Calculated properties

## Sn_6 cluster on β-Si3N4(10-10) with 4.5 NH2 and 4.5 NH groups per nm², lowest-energy isomer identified, without surface reaction
rev-vdW-DF2 results
remark: the same calculation in r2SCAN+rVV10 missed its lab check; the program warned about an electronic state
mean adsorption energy per atom relative to free atoms (positive = exothermic): 2.82 eV

## 2-atom Ti cluster on the clean buckled-dimer Ge(100)-p(2×2) surface, lowest-energy motif found, surface reactions not excluded
HSE06+D3(BJ)//r2SCAN+rVV10 results
remark: the same calculation in r2SCAN+rVV10 missed its lab check; it reacts with the surface, and a lower structure may well be missing
mean adsorption energy per atom relative to free atoms (positive = exothermic): 4.40 eV

## Re_4 on single-layer MoTe2, lowest-energy isomer identified, without surface reaction
HSE06+D3(BJ)//r2SCAN+rVV10 results
remark: the same calculation in r2SCAN+rVV10 missed its lab check; rests on an intact structure that is metastable against reacting with the surface
mean adsorption energy per atom relative to free atoms (positive = exothermic): 3.73 eV
binding energy relative to separate adsorbed clusters of 2 and 2 atoms (positive if bound): 4.21 eV